When Tl$_3$Y$_3$S$_3$TeSe$_2$ in Cm is calculated with HSE06 (remark: doubtful), the electron effective mass is 1.02 m_e. When PbSi$_4$O$_9$ in C2 is calculated with vdW-DF3-opt2 (remark: doubtful), the electron effective mass is 1.40 m_e. When HgCaBr$_2$ in R$\bar{3}$m is calculated with LDA, the electron effective mass is 0.49 m_e. When ordered Mg$_{0.5}$Hg$_{0.5}$Te in P3m1 is calculated with PBEsol (remark: doubtful: the gap is so narrow that the bands may be inverted), the electron effective mass is 0.04 m_e.